Simulation summary

* rhombohedral (R3m) InGaZnO4 in which 6.25% of the Ga is replaced by Nb ([Nb] = 7.7×10²⁰ cm⁻³), crystalline, Ga and Zn in distinct layers, ordered neutral dopants, lattice constants fixed at pristine r2SCAN values, dopant site symmetry m, SOC neglected: LAK on r²SCAN geometries (remark: not checked against measurements; another form is close in energy, and other methods may prefer it) mean energy of the lowest majority-spin Nb d level in the conduction band (above the valence band edge) 2.73 eV, bottom of the lowest majority-spin Nb d level in the conduction band (above the valence band edge) 2.72 eV, top of the lowest majority-spin Nb d level in the conduction band (above the valence band edge) 2.74 eV, occupied fraction of the lowest Nb d-derived majority-spin level inside the conduction band 98 %, share on Nb of the lowest majority-spin Nb d level in the conduction band 74 %
* Ru [P63/mmc], step along [-12-10] on the (10-10) surface, unreconstructed, terrace ending in a close pair of planes, one layer high, from the vicinal (40-41) surface with terraces 16.9 Å wide, lowest-energy edge termination in PBEsol, whose least coordinated atom is Ru with 8 neighbours, mean over the Ru atoms with 8 neighbours within 3.15 Å: PBEsol outward displacement from the bulk position normal to the vicinal surface -0.11 angstrom, average bond length change relative to bulk -1.5 %, centre of gravity of the occupied d states referenced to the Fermi energy -2.66 eV
* zinc-blende InP [F-43m], Pd on In's site: HSE06 nearest-neighbor Pd-P distance (charge state -2) 2.36 angstrom, Pd dopant offset from the lattice site at q = -2 0.01 angstrom
* monoclinic InGaZnO4 (IGZO) [P2/m], zinc antisite on the gallium site (Zn_Ga), Ga and Zn ordered in rows, charge +1, spin 1, about Cs symmetry, nucleus: Ga with 5 O at 1.85 to 2.15 Å, 1.93 Å from the atom with the most spin, mean of 2 alike: DD-PBE0 on HSE06 geometries (remark: the isotropic part lacks core polarization) ⁶⁹Ga isotropic hyperfine coupling -33.3 MHz, anisotropic part (A∥ − a_iso)/2 of the ⁶⁹Ga hyperfine interaction 0.48 MHz
* gas-phase reaction WF6 + HOSiH2OSiH2OH → W(OSiH2OSiH2OH)F5 + HF, second reactant: a molecular model of a pair of neighbouring silanols; surface modeled: silica: ωB97X-D3(BJ) H-O Mayer bond order (longer reacting bond in the second reactant) 0.93
* monoclinic GaAl7N8 [Cm], beryllium substituting for gallium (Be_Ga), chemically ordered alloy: r²SCAN with HSE06 band edges + a polaron self-interaction correction (remark: this method missed its lab check on levels) ZPL position for electron capture by a center of charge 0 4.00 eV, Franck–Condon shift for electron capture at charge 0 1.11 eV, mean phonon energy of the q → q − 1 electron-capture transition with q = 0 63 meV, lower limit of the Huang-Rhys parameter for electron capture at q = 0 17.6, classical electron capture barrier ΔE_b (initial charge 0) 1.89 eV, PL FWHM (300 K, electron capture, initial charge 0) 0.68 eV
* monoclinic zirconia, pair made of a missing oxygen atom and a missing oxygen atom (v_O–v_O), charge -1, spin 1/2, on the O site with 4 Zr at a mean 2.21 Å and the O site with 4 Zr at a mean 2.21 Å, about Ci symmetry, nucleus: Zr with 7 O at 2.05 to 2.28 Å, 4.07 Å from the atom with the most spin, mean of 2 alike: r²SCAN on HSE06 geometries (remark: hardly checked against measurements for such a metal; much of the isotropic part may be the PAW potential's error; the isotropic part is numerically unsure by about 3 MHz; the orbital term is left out, and may be large; the isotropic part lacks core polarization; in a test radical the isotropic part was over 25% off the all-electron value) a_iso(⁹¹Zr) -2.15 MHz
* isolated F⁰–Br⁰ atom pair, lowest electronic state found, interaction energy divided by the bare nuclear Coulomb repulsion: scalar-relativistic r²SCAN (remark: not checked against measurements) screening function of the repulsive pair potential at 0.45 Å 0.0871, screening function of the repulsive pair potential at 0.5 Å 0.0717, screening function of the repulsive pair potential at 0.6 Å 0.0499, screening function of the repulsive pair potential at 0.7 Å 0.0345, screening function of the repulsive pair potential at 0.8 Å 0.0228, screening function of the repulsive pair potential at 0.9 Å 0.0145
* monoclinic hafnium oxide, silicon substituting for oxygen (Si_O), at the 4e position, surrounded by 3 hafnium and 1 oxygen atoms averaging 2.19 Å away: G0W0 from r²SCAN + r²SCAN relaxation energies (remark: the host's gap may be too narrow; the carriers probably lie mostly on the host's atoms; not converged with the cell's size; not checked against measurements) (0/2-) level relative to the valence band maximum 4.93 eV
* Si(100)-(2×1):H with H–Si–Si–H dimers, Cl atom (bonded to Nb; Cl-Nb 2.33 Å; one of 4 alike) of intact adsorbed NbCl5, adsorption density 0.85 nm⁻²: r²SCAN ΔSCF on r²SCAN+rVV10 geometries (remark: not checked against measurements; less sure, as electrons probably drifted into a level that the hole pulls down) Cl 2p3/2 core-level shift relative to Cl bonded to Nb in gas-phase NbCl5 (heavy-atom neighbor at 2.27 Å) -2.40 eV, final-state (screening) part of the Cl 2p3/2 shift (relative to Cl bonded to Nb in gaseous NbCl5, 2.27 Å from its heavy neighbour) -1.46 eV
* Hf0.5Zr0.5O2:Ti (6.25 cat%) in the monoclinic P21/c phase, epitaxially strained to the (001) plane of the polar phase at +1% biaxial strain, in its own lowest-energy orientation, single Hf15Zr15Ti2O64 SQS: r2SCAN (remark: not checked against measurements) shortest axis of the pseudocubic unit cell 5.081 angstrom, intermediate pseudo-cubic cell parameter 5.237 angstrom, maximum pseudocubic lattice parameter 5.318 angstrom
* additional molybdenum atom in the amorphous Nb2O5 matrix, total cell charge 0, mean over cells of the lowest-energy site: HSE06 on r²SCAN geometries (remark: not checked against measurements; a learned potential made the glass) dissolution energy with respect to a free Mo atom -4.30 eV
* Si36O75H6 model of amorphous SiO2 with a 1:6 OH-to-Si ratio, reaction Si-OH + HF → Si-F + H2O of one molecule with one Si-OH bond, at one 1.62 Å bond picked for a low transition state, with the attacked Si bonded to 4 O, and the leaving O to 1 H and 1 Si at an angle of 122° to the bond, in the product: r²SCAN+rVV10 (remark: the glass is a bond-switching model) distance of the molecule's fluorine atom from the attacked silicon atom 1.59 angstrom
* cubic Rb2SbBr6 (rubidium hexabromoantimonate(IV)) [Fm-3m], r²SCAN geometry: PBEsol (remark: without dispersion, so weakly bound layers or chains may lie too far apart) ρ₀λ figure of merit in the constant-mean-free-path approximation 65.2 ×10⁻¹⁶ Ω m²
* TiSi2 [Fddd], Ta on Si's site, rich limits set by the pure elements or spontaneous vacancies, ignoring other compounds: PBEsol on r²SCAN geometries (remark: not checked against measurements) solution energy of Ta under Ti-rich conditions, relative to bulk Ta 0.77 eV, solution energy of Ta under Si-rich conditions, relative to bulk Ta 1.78 eV
* 4H-SiC [P63mc], interstitial H next to interstitial O, 4H polytype, charge 0, spin 1/2, about C1 symmetry, nucleus: C with 4 Si at 1.89 Å, 3.62 Å from the atom with the most spin: HSE06 (remark: this charge is never the stable one) isotropic ¹³C hyperfine coupling constant 30.7 MHz, dipolar ¹³C hyperfine coupling constant T (A∥ = a_iso + 2T) 0.18 MHz, ∫(ρ↑ − ρ↓) dV over the atom's Voronoi cell 0.005 electrons, s-projected spin magnetization within the atom's PAW sphere 0.004 electrons
* OH-terminated α-cristobalite SiO2(101) bearing 4.9 single Si–OH groups per square nanometer, O atom (in C6H17HfN2O2; bonded to O and Hf) of the adsorbed product of the step O-Hf(NEtMe)3* + H2O2 → O-Hf(NEtMe)2(OOH)* + HNEtMe (earlier: Hf(NEtMe)4 binds at O-H and loses NEtMe as HNEtMe), adsorption density 0.61 nm⁻²: PBEsol ΔSCF on r²SCAN+rVV10 geometries (remark: not checked against measurements; the product may have lower forms; less sure, as electrons probably drifted into a level that the hole pulls down) O 1s core-level shift with respect to O bound to H and another O in gaseous H2O2 -3.48 eV
* the aqueous cleavage of the Si-N bond of SiF3-N(SiH3)2 (a cluster model of silicon nitride) by water (helped by NH3), 3 further explicit waters, etchant at 1 mol/L, associative path: r²SCAN-D4/SMD//B3LYP-D4 (remark: this method missed its lab check; no saddle was found, so a constrained structure stands in for it) Gibbs free energy change at 25 °C from the separated reactants to transition state 1 (Si-O bond-forming step) 30.9 kJ mol⁻¹
* gas-phase dissociation Mo(NtBu)(NMe2) → Mo(NMe2) + NtBu: r²SCAN-D4//ωB97X-D3(BJ) (remark: not checked against measurements) bond dissociation energy D_0 4.61 eV
* (0001)-oriented α-Al2O3 with its surface hydroxylated to 15.3 bridging OH per nm², Mo atom (in Cl3HMoO; bonded to O and 3 Cl, and to O of the surface) of the adsorbed product of the step O-MoCl4* + H2O → O-MoCl3(OH)* + HCl (earlier: MoCl5 binds at O-H and loses Cl as HCl), adsorption density 0.73 nm⁻²: r²SCAN on r²SCAN+rVV10 geometries (remark: the product may have lower forms) ground-state q_Bader(Mo) 2.27 e, on-site spin magnetic moment μ_s of Mo (ground state, no core hole) 0.86 μB
* antipolar orthorhombic (Pbca) Hf0.5Zr0.5O2 doped with 3.12 cat.% Mg, charge-compensated by oxygen vacancies on 1.56% of the O sites, epitaxially strained to the (111) plane of the polar phase at +2% biaxial strain, in its own lowest-energy orientation, single Zr16Hf15MgO63 SQS: r²SCAN+rVV10 effective CN of O 3.4, mean bond length around O 2.151 angstrom
* interstitial H in amorphous In-Ga-Zn oxide (In:Ga:Zn = 2:3:1), mean over sites, Fermi level at the conduction band minimum, against ½H2: DD-PBE0 (remark: a learned potential made the glass; not checked against measurements) E_form, charge state +1 -0.25 eV, formation energy in charge state -1 (hydride configurations only for charge -1) 0.58 eV
* the aqueous cleavage of the Si-Cl bond of SiCl2(OH)-Cl by OH⁻, 3 further explicit waters, etchant at 1 mol/L, associative path: ωB97M-V/SMD//B3LYP-D4 (remark: this method missed its lab check) relative electronic energy of the pre-reactive complex (separated reactants set to zero) -123.3 kJ mol⁻¹, electronic energy change from the separated reactants to the first transition state (forming the Si-O bond) -73.2 kJ mol⁻¹, electronic energy of the intermediate (IM, adduct) relative to the separated-reactant asymptote -75.0 kJ mol⁻¹, E_el(TS2, Si–Cl breaking and 3 H transfers) − E_el(separated reactants) -58.5 kJ mol⁻¹, ΔE_elec of the product complex vs. separated reactants -206.9 kJ mol⁻¹
* monoclinic gallium oxide, pair made of carbon substituting for oxygen and carbon substituting for oxygen (C_O–C_O), charge -1, spin 1/2, on the O site with 3 Ga at a mean 1.87 Å and the O site with 3 Ga at a mean 1.87 Å, about C2h symmetry, nucleus: Ga with 3 O at 1.85 to 1.87 Å and 1 C at 1.99 Å, 1.99 Å from the atom with the most spin, mean of 4 alike: PBEsol on HSE06 geometries (remark: the isotropic part lacks core polarization) ⁶⁹Ga isotropic hyperfine coupling 520 MHz, anisotropic part (A∥ − a_iso)/2 of the ⁶⁹Ga hyperfine interaction 27.3 MHz